## a-InGaZnO4 (cooling rate 3 K/ps), H atom (neighbours In at 2.02 Å (which has 5 O), Ga at 2.13 Å (5 O); nearest O at 2.24 and 2.34 Å) with the most spin in its sphere at interstitial H (charge 0; as H on metal; nearest metals In at 2.0 Å, Ga at 2.1 Å, Ga at 2.7 Å, Ga at 2.7 Å and In at 2.8 Å)
DFT (r2SCAN) results
remark: a learned potential made the glass; the structure isn't a minimum in HSE06; this form is never the stable one in HSE06
site-projected s spin magnetisation (PAW sphere): 0.280 electrons

## a-InGaZnO (In:Ga:Zn = 1:2:1), Zn atom (neighbours O at 1.88, 1.92 and 2.00 Å; nearest metal Ga at 3.10 Å; 2.35 Å from the defect) at an O vacancy (charge +1; the missing O was bonded to 1 In, 1 Ga and 1 Zn; nearest metals Ga at 1.9 Å, Zn at 2.3 Å, In at 2.5 Å, Ga at 3.2 Å and Zn at 3.2 Å)
HSE06 on r2SCAN geometries results
remark: a learned potential made the glass; this form is never the stable one in HSE06
site-projected s spin magnetisation (PAW sphere): 0.003 electrons
atomic p spin population (PAW sphere): 0.003 electrons
d contribution to the atomic spin moment inside the PAW sphere: 0.004 electrons

## a-InGaZnO (In:Ga:Zn = 1:3:2), Zn atom (neighbours O at 1.90, 1.95 and 2.09 Å; nearest metal Zn at 2.82 Å; 1.38 Å from the defect) at an O vacancy holding one H (charge 0; as H on metal; the missing O was bonded to 1 Ga and 3 Zn; nearest metals Zn at 1.4 Å, Ga at 1.8 Å, Ga at 3.2 Å, Zn at 3.4 Å and Ga at 3.6 Å)
LAK on r2SCAN geometries results
remark: a learned potential made the glass; this form is never the stable one in HSE06
site-projected s spin magnetisation (PAW sphere): 0.031 electrons
atomic p spin population (PAW sphere): 0.035 electrons
d contribution to the atomic spin moment inside the PAW sphere: 0.011 electrons